First-principles data

formula	symmetry	case	theory	remark	result
reaction Ru(acac)2(CO)2* → Ru(acac)2(CO)* + CO* on Al-terminated RuAl(100) precovered with 1.9 acac per nm²	-	1.61 nm² cell, acac: acetylacetonate	RPBE//rev-vdW-DF2	the barrier may be too high, as the path starts above the reactants' lowest state; the saddle has no imaginary mode on a rigid slab; the clean surface was searched harder than the layer; it binds differently on the clean surface	transition-state energy relative to that on the clean surface, both referenced to the gas phase 1.23 eV
gaseous InMe(O2CH)⁺	-	singlet, cation of: (formato)(methyl)indium	ωB97X-D3(BJ)	-	In(center)–C(ligand) distance 2.089 Å; In(center)–O(ligand) distance 2.129 Å; carbon–indium–oxygen angle 149 deg; O–In–O angle 62 deg
a-SiO2 with an OH site density of 4.1 sites/nm²	-	reaction [C4H10O2Si]H* + MoO2Cl2 → [C4H10O2Si]MoO2Cl* + HCl at a full inhibitor layer of butyltrihydroxysilane (bound by Si(nBu)(OH)3 + H* → SiC4H11O2* + H2O; 2.8 per nm²), A = 1.45 nm², P = 10 Pa	transition-state theory on r2SCAN+rVV10	not checked against measurements; one patch of a glass that a learned potential made; the slab has a lower form; with estimated vibrations	log10(r_net / s⁻¹) per site at 250 °C, competing reactions neglected 2.2; log10(r_net / s⁻¹) per site at 400 °C, competing reactions neglected 1.5; log10(r_net / s⁻¹) per site at 550 °C, competing reactions neglected 1.1
Mo(110)-(2×1) with 0.5 ML of O in threefold hollow sites	-	surface O atom (bonded to 3 Mo, and to Sn of the adsorbate; 0.1 Å above the adsorbate-free surface's top heavy atom; one of 2 alike) beside intact adsorbed Sn(NMe2)4, surface concentration Γ = 0.89 nm⁻²	r2SCAN ΔSCF on r2SCAN+rVV10 geometries	its lab check passed, but had no case like this	O 1s core-level binding energy (CLBE, Fermi-level reference, aligned to one measured peak) 530.51 eV
indium adatom on ruthenium (0001)	-	no reaction with the surface	DFT-PBEsol	the same calculation in r2SCAN+rVV10 missed its lab check	adsorption energy relative to the isolated gas-phase atom (positive = exothermic) 3.51 eV
amorphous InGaZnO4 quenched at 3 K/ps	-	Ga atom (bonded to 5 O; 3.41 Å from the defect) at interstitial H (charge -1; as H on metal; nearest metals Zn at 1.6 Å, Zn at 1.8 Å, Ga at 2.8 Å, Ga at 3.0 Å and In at 3.1 Å)	DFT-r2SCAN	such values missed their lab check; a learned potential made the glass; usually not the lowest form at this charge	⁷¹Ga quadrupole coupling constant (C_Q) 11.2 MHz; asymmetry parameter of the nuclear quadrupole interaction 0.75
monoclinic ZrO2	-	La-on-Zr substitution, charge 0, spin 1/2, about C1 symmetry, nucleus: Zr with 7 O at 2.06 to 2.26 Å, 6.83 Å from the atom with the most spin	PBEsol on HSE06 geometries	a lower, rearranged state exists; the isotropic part lacks core polarization	⁹¹Zr anisotropic hyperfine coupling constant b (A∥ = a + 2b) -0.54 MHz
W single atom on suspended monolayer h-BN containing a four-atom vacancy cluster (B + 3 nearest neighbours)	-	adsorption site, 68-atom periodic sheet	HSE06+rVV10 on r2SCAN+rVV10 geometries	-	highest occupied level relative to vacuum on the atom side -4.47 eV; E_LUMO − E_vac (atom side) -2.66 eV
amorphous MoO3 with 4.1 OH per nm² (a model of molybdenum's native oxide)	-	reaction O-H* + SiMe3(NMe2) → O-SiMe3* + HNMe2 (SiMe3(NMe2) = (dimethylamino)trimethylsilane), 1.46 nm² cell	optB88-vdW//r2SCAN+rVV10	r2SCAN+rVV10 missed its lab check on barriers; from a constrained structure, not a true saddle; one patch of a glass that a learned potential made	transition-state energy relative to the separated reactants -0.69 eV
hexafluorobutadiene adsorbed on β-Si3N4(0001) with 6.0 NH2 and 6.0 NH per nm²	-	coverage 0.67 per nm², intact	RPBE-D3//r2SCAN+rVV10	not checked against measurements	E_ads (negative for stable adsorption) -0.33 eV
Mo2N	I41/amd	Ni-on-Mo substitution, Δμ_i ≤ 0 and vacancy E_f ≥ 0 as the only bounds on the rich limits, no limits from other compounds	optB86b-vdW on r2SCAN geometries	not checked against measurements; the host's order may not be its lowest; the perfect host can distort, which makes this less sure; may not be converged with the cell's size	defect formation energy of dissolved Ni, Mo-rich chemical potentials, bulk Ni reference 0.03 eV; defect formation energy of dissolved Ni, N-rich chemical potentials, bulk Ni reference -0.22 eV
the Σ19 (331)[1-10] symmetric tilt grain boundary in fcc Rh	-	-	DFT-PBEsol	the same calculation in r2SCAN missed its lab check	specific grain boundary energy 1.444 J/m²